Simulation summary

RPBE//r2SCAN+rVV10 run on Ge(100)-(2×1), with one H on each dimer atom, after replacing 3.1 H per nm² by F, removal of one surface atom as GeF2(g), 1.28 nm² cell (remark: not checked against measurements; an upper bound) finished: energy cost of removal at the easiest site found, with any ligands abstracted from the surface = 2.58 eV
HSE06//r2SCAN+rVV10 run on initially bare 4H-SiC(11-20), after adsorbing 3.7 HF per nm², removal of one surface atom as SiF(g), 1.07 nm² cell (remark: not checked against measurements; an upper bound) finished: energy cost of removal at the easiest site found, with any ligands abstracted from the surface = 9.42 eV